Compound & System & Method & Remark & Result \\
\hline
non-crystalline Ga-Zn oxide of metal composition Ga:Zn = 5:1 & H atom (neighbours Ga at 1.71 Å (which has 4 O), Zn at 1.74 Å (3 O); nearest O at 2.61 and 2.64 Å) at an O vacancy holding one H (charge 0; as H on metal; the missing O was bonded to 2 Ga and 1 Zn; nearest metals Ga at 1.8 Å, Zn at 2.0 Å, Ga at 2.2 Å, Ga at 2.6 Å and Ga at 2.8 Å) & HSE06 on r2SCAN geometries & a learned potential made the glass; it may ionize in a larger cell; this form is never the stable one in HSE06 & l = 0 component of the spin population in the atom's PAW augmentation sphere 0.026 electrons \\
amorphous In-Ga-Zn oxide (In:Ga:Zn = 1:3:6) & O atom (neighbours Ga at 1.84 Å (which has 4 O), Ga at 1.88 Å (3 O), Zn at 1.97 Å (4 O); 3.0 Å from the defect) at an O vacancy holding one H (charge 0; as H on metal; the missing O was bonded to 1 Ga and 3 Zn; nearest metals Zn at 1.6 Å, Ga at 1.8 Å, Zn at 2.2 Å, Zn at 2.7 Å and Zn at 3.5 Å) & DFT-r2SCAN & a learned potential made the glass; this form is never the stable one in HSE06 & l = 0 component of the spin population in the atom's PAW augmentation sphere 0.004 electrons; l = 1 projected spin population in the atom's PAW augmentation sphere 0.037 electrons \\